Calculated properties

crystal, space group, system, functional, remark, result
P21/c HfO2 with 6.25% of the cations replaced by La and 6.25% by Nb, -, "clamped to the polar phase's (001) plane at +2% biaxial strain, in its own lowest orientation, one quasi-random Hf28La2Nb2O64 cell", LDA, not checked against measurements, ΔE vs. polar Pca21 film -59.7 meV per formula unit
a 6-layer stack of MoS2 in AbA CaC BcB CaC AbA BcB stacking, -, "sites lettered from the bottom, anions in capitals", r2SCAN+rVV10, -, "in-plane lattice parameter a constrained to the monolayer value 3.171 angstrom; out-of-plane potential difference (top minus bottom, in vacuum) -56.2 mV; out-of-plane 2D polarisation (positive upwards) -0.498 pC/m"
gaseous SiH2Cl, -, name: chlorosilyl radical, binary-encounter-Bethe (BEB) theory on G0W0 levels//ωB97X-D3(BJ), not checked against measurements, total electron-impact ionization cross section at 70 eV 7.72 Å²; total electron-impact ionization cross section at 100 eV 7.20 Å²; total electron-impact ionization cross section at 200 eV 5.37 Å²; total electron-impact ionization cross section at 500 eV 2.99 Å²; total electron-impact ionization cross section at 1000 eV 1.77 Å²
gaseous Si(SiCl3)Cl2, -, name: dichloro(trichlorosilyl)silicon, G0W0@ωB97X-D3(BJ)//ωB97X-D3(BJ), not checked against measurements, "vertical ionization energy from occupied level 7 (counted from the HOMO, degenerate levels as one) 13.1 eV; vertical ionization energy from occupied level 8 (counted from the HOMO, degenerate levels as one) 13.3 eV; vertical ionization energy from occupied level 9 (counted from the HOMO, degenerate levels as one) 13.6 eV; vertical ionization energy from occupied level 10 (counted from the HOMO, degenerate levels as one) 14.5 eV; vertical ionization energy from occupied level 11 (counted from the HOMO, degenerate levels as one) 14.6 eV; vertical ionization energy from occupied level 12 (counted from the HOMO, degenerate levels as one) 15.0 eV"
an O vacancy holding two H in amorphous In-Ga oxide (In:Ga = 1:5), -, mean over sites, r2SCAN + transition-state theory, a learned potential made the glass; not checked against measurements, "log10 k, k in s⁻¹, for the lowest-barrier conversion of two H on metals into one H on metal and one hydroxyl, charge state 0, 100 °C -0.4; log10 k, k in s⁻¹, for the lowest-barrier conversion of two H on metals into one H on metal and one hydroxyl, charge state 0, 250 °C 3.4; log10 k, k in s⁻¹, for the lowest-barrier conversion of two H on metals into one H on metal and one hydroxyl, charge state 0, 400 °C 5.6"
amorphous Ga-Zn-O with Ga:Zn = 1:1, -, "Zn atom (bonded to 4 O; 2.89 Å from the defect) at interstitial H (charge -1; as a hydroxyl; nearest metals Ga at 2.3 Å, Zn at 2.4 Å, Zn at 2.6 Å, Zn at 2.7 Å and Zn at 2.9 Å)", r2SCAN, "not checked against measurements; a learned potential made the glass; metals trap two of the electrons; without the cell's charged background, about 0.2 eV higher per unit of positive charge; with the core hole its sign may differ", "Zn 1s binding energy shift in the initial-state approximation, relative to the Zn mean in the pristine film 0.27 eV; initial-state Zn 1s core-level binding energy shift relative to the same atom in the defect-free structure 0.21 eV"
monoclinic HfO2, P21/c, "Mg–Sn defect pair (Mg_Hf–Sn_Hf), charge -1, spin 1/2, about C1 symmetry, nucleus: O with 1 Sn at 2.04 Å and 2 Hf at 2.07 to 2.18 Å, 2.72 Å from the atom with the most spin", r2SCAN on HSE06 geometries, this charge is never the stable one, ¹⁷O quadrupolar coupling constant C_Q -3.63 MHz; spin density integrated over the atom's Voronoi cell 0.054 electrons
Ho-substituted polar orthorhombic Hf0.5Zr0.5O2 with Ho on 6.25% of cation sites and 1.56% of the O sites vacant to compensate it, -, "stress-free, one quasi-random Hf15Zr15Ho2O63 cell, uniform polarization reversal with oxygen crossing the cation planes, through Pbcm", r2SCAN+rVV10, not checked against measurements, "polarisation switching barrier 146.3 meV per formula unit; ΔE(reversed − initial), same dopant site occupancy 3.6 meV per formula unit; half of the polarisation reversal 2P_s along the c-axis 66.4 μC cm⁻²"